DFT (r2SCAN) predicts that an O atom (bonded to 4 In; 2.41 Å from the defect) at an O vacancy holding one H (charge +1; as H on metal; the missing O was bonded to 4 In; nearest metals In at 2.0 Å, In at 2.3 Å, In at 2.4 Å, In at 2.5 Å and In at 3.3 Å) in In-Ga-O in the amorphous phase (In:Ga at. ratio 2:1) (remark: not checked against measurements; a learned potential made the glass; includes a lasting rearrangement of the glass; without the cell's charged background, about 0.2 eV higher per unit of positive charge; with the core hole its sign may differ) has an O 1s binding energy shift in the initial-state approximation, relative to the O mean in the pristine film of -0.09 eV and an initial-state O 1s core-level binding energy shift relative to the same atom in the defect-free structure of -0.21 eV.

transition-state theory on rev-vdW-DF2//r2SCAN+rVV10 gives the etch step (*O)2Si(OH)2 + HF(g) + MeOH(g) → (*O)2SiF(OH) + CH3OH(g) + H2O(g) (HF replacing OH, with MeOH as the proton's relay) on hydroxylated low-quartz SiO2(0001) with 9.7 geminal Si-OH per nm² (surface unit cell of 1.44 nm²) (remark: r2SCAN+rVV10 missed its lab check on barriers; the products lie above the transition state) a log10(k/s⁻¹) from the adsorbed state at 25 °C of -0.3, a log10(k/s⁻¹) from the adsorbed state at 250 °C of 5.1 and a log10(k/s⁻¹) from the adsorbed state at 600 °C of 8.0.